## TaNb3Zn4 in I4mm
mBEEF results
formation energy: 0.13 eV/atom

## W4MoSi10 in C2/m, (001) surface, 14.8 Å film
PBEsol results
density of states within about 0.2 eV of the Fermi level: 0.366 states/eV per atom

## H6PNO4 in I-42d, Si substituting for P, 1 in 4
r2SCAN results
remark: doubtful: the cell's symmetry or starting geometry may have kept it from a lower structure
substitution energy: 1.19 eV

## BaSrPt in P3m1, (11-20) surface plane, film 8.8 angstroms in thickness
HSE03 results
density of states within about 0.2 eV of the Fermi level: 0.325 states/eV per atom

## In6As5P in P31m
LDA results
remark: doubtful: it includes the strain energy of another functional's geometry
energy of mixing from InP and InAs in the P63mc structure: 1.318 meV/atom

## La4Ti3O12 in R-3, substitutional Ba impurity at the La site (6-fold site), 1 of 12 replaced
PBEsol results
substitution energy: 3.92 eV

## Y3RhPd2InSn2 in Amm2, (010) surface, 19.9 Å film
vdW-DF-cx results
work function: 3.04 eV

## MgBeZnTe3 in P3m1
HSE06 results
lattice constant a: 4.276 Å
lattice constant c: 10.69 Å

## Ba2As, (100)-oriented film, thickness: approx. 10 Å
r2SCAN results
density of states within about 0.2 eV of the Fermi level: 0.627 states/eV per atom

## SrMnSi in P4/nmm
PBEsol results
volume: 23.1 Å³/atom

## Hf3SSeTe4 in P3m1
OFR2 results
density of states within about 0.4 eV of the Fermi level: 0.175 states/eV per atom

## Zr2GaS4 in P2/m
PBEsol results
lattice constant a: 6.173 Å
lattice constant b: 3.558 Å
lattice constant c: 7.197 Å
density: 3.998 g/cm³
mean distance to the nearest neighbour: 2.601 Å
mean distance from S to its 4 nearest neighbours: 2.646 Å

## Y2Pd4InGe3 in C222, substitutional La impurity at the Y site, 1 of 6 replaced
PBEsol results
density of states within about 0.4 eV of the Fermi level: 0.570 states/eV per atom

## InAl2As2Sb in I-4m2, Si substituting for As, 1 in 10
r2SCAN results
lattice constant a: 4.224 Å
lattice constant c: 18.00 Å
mean distance from the doped site to its 4 nearest neighbours: 2.513 Å
change in volume per atom: -0.053 %

## La2AlSi in P21/m, (100) surface plane, film 5.8 angstroms in thickness
r²SCAN+D4 results
work function: 3.30 eV

## lithium cadmium borate in P-6, neutral Li antisite on the Cd site, 36-site supercell
TASK results
calculated widest gap near the Fermi level: 4.052 eV
calculated gap between filled and empty levels: 0.000 eV

## Ga7PAs2Sb4 in Cm, substitutional Se impurity at the As site (site 2 of 2), 1 of 6 replaced
SOGGA results
calculated gap between filled and empty levels: 0.000 eV

## Zr6CN2 in P-31m, (10-10) surface plane, film 9.8 angstroms in thickness
PBEsol results
work function: 3.10 eV

## Fe2Co2Ni in R3m, (11-20) surface, 4.9 Å film
PBEsol results
density of states within about 0.2 eV of the Fermi level: 1.218 states/eV per atom
spin polarisation near the Fermi level: -70.33 %
largest spin moment on one atom: 2.929 μB

## TiNiAg in I4mm, (110) surface plane, film 13.4 angstroms in thickness
HSE06 results
work function: 4.44 eV

## niobium diphosphide in C2/m, (110) surface plane, film 9.0 angstroms in thickness
HSE03 results
work function: 5.09 eV

## Zr2Co2Al in P4/mbm, neutral Al antisite on the Zr site, 30-site supercell
HSEsol results
density of states within about 0.4 eV of the Fermi level: 0.598 states/eV per atom

## Ta3Nb2Fe in Cmmm, neutral Ta vacancy defect (next to 2 Fe, 6 Nb and 6 Ta), 24-site supercell
r2SCAN results
mean outward shift of the defect site's first shell of neighbours: -0.037 Å
largest shift of a host atom: 0.129 Å

## Ba2CN2I2 in C2/m, (010) surface, 7.1 Å film
HSE06 results
surface energy: 0.21 J/m2

## Ta3NiS6 in P6322, neutral Ta vacancy defect (site 1 of 2), vs. pure elements, 40 atoms/cell
PBEsol results
formation energy: 4.29 eV

## CaPd6As4 in P-6m2, neutral Pd vacancy defect (11-fold site), 33-site supercell
r²SCAN+D3(BJ) results
density of states within about 0.4 eV of the Fermi level: 0.498 states/eV per atom

## Pt2Pd7 in P-62m, (10-10) surface, 13.1 Å film
HISS results
work function: 5.62 eV

## Hf3Pd2Al7 in C2/m, neutral Hf vacancy defect (20-fold site), vs. pure elements, 36 atoms/cell
PET-OMAD-S (machine-learned potential) results
formation energy: 2.91 eV

## titanium aluminide in Pmma, (010) surface plane, film 13.5 angstroms in thickness
AM05 results
density of states within about 0.2 eV of the Fermi level: 1.111 states/eV per atom

## CaMnNiP2 in I-4m2, (100) surface plane, film 7.5 angstroms in thickness
HSE06 results
remark: doubtful: it includes the strain energy of another functional's geometry
surface energy: 0.35 J/m2

## AuSbS2 in P-1
HSE06 results
calculated widest gap near the Fermi level: 1.273 eV
calculated gap between filled and empty levels: 1.273 eV

## Pb2CdSn3S6 in P-1
HSE06 results
calculated widest gap near the Fermi level: 0.890 eV
calculated gap between filled and empty levels: 0.890 eV